Calculated properties

SiH2Cl2 adsorbed at 9.6 CO nm⁻² precoverage on the Si-terminated tetragonal WSi2(112) surface, 1.24 nm² of surface per periodic cell by rev-vdW-DF2 (remark: the surface itself rearranges; the layer rearranges into a lower form than its reference; the layer has a lower arrangement that the search missed; the search may have missed a lower arrangement of the layer; may include a further rebuilding of the surface; the layer is metastable) → longest Cl-Si bond length within the adsorbate 2.07 Å, Si-H bond length within the adsorbate 1.48 Å